Computed values

Compound  Symmetry  Case  Theory  Remark  Theoretical min. direct gap [eV]  expt.
HfSiO4  I-4m2  -  GGA-PBEsol  doubtful  3.992  -
rutile germanium dioxide  -  -  HSE06@PBE  -  3.431  band gap = 4.68 eV (rutile)
defect chalcopyrite cadmium gallium selenide  I-4, tetragonal  -  GGA-PBEsol  -  1.358  smallest direct gap = 2.43 eV (direct, optical absorption)
tetragonal Cs2Pb2Cl3I3  P-4m2, tetragonal  at 3 GPa  HSE  -  2.329  -
monoclinic InGaAl2SbAs3  Pm, monoclinic  at 1 GPa  r²SCAN  -  0.179  -
rock salt copper(I) chloride  -  -  GW (G0W0@PBE)  -  2.875  CuCl (F-43m): band gap = 3.4 eV (direct)
trigonal ScAlN2  P3m1, trigonal  at 4 GPa  GGA-PBEsol  -  3.150  -
ZrTiS3Se  P3m1  +2% uniaxial strain along [11-20]  r²SCAN  doubtful: the gap is so narrow that the bands may be crossed or inverted  0.143  -